First-principles data

- GeHf$_{2}$N$_{4}$ in P2$_{1}$/m: PBEsol mean Hf-site bond distance (CN = 4) 2.052 Å
- HgCdS$_{2}$ in P3m1, (0001) in-plane biaxial strain of -0.75%: PBEsol strain component in the direction normal to (0001) 0.709 %